At the r²SCAN level, La$_5$Pt$_5$Au$_2$ (C2/m) shows a n(La 5d) per atom summed over filled states of 2.1, a barycentre of the filled part of the La 5d band referenced to the Fermi energy of -2.85 eV, a n(La 4f) per atom summed over filled states of 0.2, a barycentre of the filled part of the La 4f band referenced to the Fermi energy of -2.53 eV, a n(Pt 5d) per atom summed over filled states of 9.0 and a barycentre of the filled part of the Pt 5d band referenced to the Fermi energy of -3.18 eV.